DFT results

At the RPBE level, the W adatom on WSi2(101) (C11b, Si termination) (ideal cut, lowest-energy termination) (remark: the same calculation in r2SCAN missed its lab check on pure metals' adatoms; uses lower magnetic states in which it wasn't relaxed; this ideal face wouldn't be stable in equilibrium; may not be converged with the cell's size) shows a ΔEf + ΔEm for diffusive transport along [010], stoichiometric crystal at 300 °C of 2.99 eV.